Calculated properties

When a Ga atom (bonded to 4 O; 3.50 Å from the defect) at an O vacancy (charge +2; the missing O was bonded to 1 In and 2 Ga; nearest metals Ga at 1.9 Å, Ga at 2.2 Å, In at 2.7 Å, Ga at 3.2 Å and Zn at 3.5 Å) in a-InGaZnO4 (low density, 5.24 g/cc) is calculated with r2SCAN (remark: such values missed their lab check; a learned potential made the glass; the sign means little, as η is near 1), the ⁷¹Ga quadrupole coupling constant (C_Q) is -26.2 MHz and the EFG tensor asymmetry is 0.94.